Computed values

Ti<sub>4</sub>TaRu<sub>5</sub> in P4/mmm by HISS (remark: doubtful) => density of states within about 0.2 eV of the Fermi energy 0.201 states/eV per atom
Cs<sub>2</sub>TlMnCl<sub>6</sub> in Fm-3m, (110)-oriented surface, 14.9 Å slab by DFT (r2SCAN) => density of states within about 0.2 eV of the Fermi energy 0.162 states/eV per atom, spin polarization near E<sub>F</sub> 100 %, largest local magnetic moment (spin contribution) 4.229 Bohr magnetons
Mn<sub>2</sub>FeCo in I4/mmm, (100)-oriented surface, 5.2 Å slab by hybrid DFT (HSE06) => density of states within about 0.2 eV of the Fermi energy 0.282 states/eV per atom, spin polarization near E<sub>F</sub> -5.16 %, largest local magnetic moment (spin contribution) 3.941 Bohr magnetons
ScZr<sub>4</sub>N<sub>5</sub> in I4/m, (110)-oriented surface, 5.1 Å slab by DFT (PBEsol) => density of states within about 0.2 eV of the Fermi energy 0.273 states/eV per atom
Ta<sub>4</sub>Ru<sub>3</sub>Al in P4/mmm, (110)-oriented surface, 6.3 Å slab by hybrid DFT (HSE06) => density of states within about 0.2 eV of the Fermi energy 0.491 states/eV per atom
VNi<sub>2</sub>Ge, (010)-oriented film, thickness t ≈ 8 Å (ordered-cell indices), Co substitution at the outermost Ni sites by LDA (VWN) => density of states within about 0.2 eV of the Fermi energy 0.993 states/eV per atom
NbV2W3Mo6 in Cmmm, (010) surface, 14.0 Å film by r²SCAN+SOC => density of states within about 0.2 eV of the Fermi energy 0.763 states/eV per atom
HfNbTi<sub>2</sub>C<sub>4</sub> in Cm, (010)-oriented surface, 4.7 Å slab by GAM => density of states within about 0.2 eV of the Fermi energy 0.462 states/eV per atom
cobalt digermanide in C2/m, (100)-oriented surface, 14.4 Å slab by DFT (PBEsol) => density of states within about 0.2 eV of the Fermi energy 0.536 states/eV per atom
ErS in Fm-3m by DFT (r2SCAN) (remark: not the ground state) => density of states within about 0.2 eV of the Fermi energy 3.398 states/eV per atom, average Fermi velocity 0.727 10⁵ m/s, spin polarization near E<sub>F</sub> -93.11 %, largest local magnetic moment (spin contribution) 2.461 Bohr magnetons
Hf<sub>3</sub>MnIr<sub>2</sub> in P4/mmm, (110)-oriented surface, 4.6 Å slab by DFT (r2SCAN) (remark: doubtful) => density of states within about 0.2 eV of the Fermi energy 0.879 states/eV per atom, spin polarization near E<sub>F</sub> -16.82 %
Mg<sub>2</sub>TiAu<sub>3</sub> in P4/mmm, (101)-oriented surface, 6.0 Å slab by DFT (PBEsol) (remark: doubtful) => density of states within about 0.2 eV of the Fermi energy 0.597 states/eV per atom, spin polarization near E<sub>F</sub> 6.00 %
Ti<sub>3</sub>Ir<sub>2</sub>Pt in P4/mmm, (101)-oriented surface, 11.1 Å slab by DFT (r2SCAN) => density of states within about 0.2 eV of the Fermi energy 0.773 states/eV per atom
Nb3Si2 in P4/mbm, (100) surface, 6.7 Å film by hybrid DFT (HSE06) => density of states within about 0.2 eV of the Fermi energy 0.785 states/eV per atom
MgSc<sub>4</sub>AgZn<sub>2</sub> in R-3m, (11-20)-oriented surface, 11.9 Å slab by optB88-vdW => density of states within about 0.2 eV of the Fermi energy 1.124 states/eV per atom
La2Cu2Ga in Immm by hybrid DFT (HSE06) => density of states within about 0.2 eV of the Fermi energy 0.756 states/eV per atom
AuSn<sub>4</sub>, (010)-oriented film, thickness ≈ 12 Å, In substituted for the outermost Sn by DFT (PBEsol) (remark: doubtful) => density of states within about 0.2 eV of the Fermi energy 0.470 states/eV per atom
ScPt<sub>2</sub>In in Fm-3m, (110)-oriented surface, 9.2 Å slab by r²SCAN+SOC => density of states within about 0.2 eV of the Fermi energy 0.395 states/eV per atom
CaLa<sub>3</sub>Pt<sub>2</sub> in Pmc2<sub>1</sub>, (110)-oriented surface, 4.3 Å slab by SG4 => density of states within about 0.2 eV of the Fermi energy 1.013 states/eV per atom
V<sub>8</sub>Pt, (101)-oriented film, roughly 11 Å in thickness, a {310} face of the cubic parent, outermost vanadium substituted with tantalum by DFT (PBEsol) => density of states within about 0.2 eV of the Fermi energy 0.999 states/eV per atom
Sc4RhNi2 in R-3m, (0001) surface, 21.6 Å film by vdW-DF-cx => density of states within about 0.2 eV of the Fermi energy 0.623 states/eV per atom
CaY<sub>2</sub>Cu in P4/mmm, (110)-oriented surface, 9.9 Å slab by DFT (PBEsol) => density of states within about 0.2 eV of the Fermi energy 1.180 states/eV per atom
Zr<sub>2</sub>NbIn in P4/mmm by DFT (PBEsol) => density of states within about 0.2 eV of the Fermi energy 0.985 states/eV per atom, average Fermi velocity 3.501 10⁵ m/s, VRH shear modulus G 45.70 GPa, VRH Young's modulus 121.1 GPa, elastic stiffness c11 165.8 GPa, elastic stiffness c12 100.8 GPa
Pd<sub>4</sub>Au<sub>3</sub>In<sub>2</sub> in C2/m by hybrid DFT (HSE06) => density of states within about 0.2 eV of the Fermi energy 0.243 states/eV per atom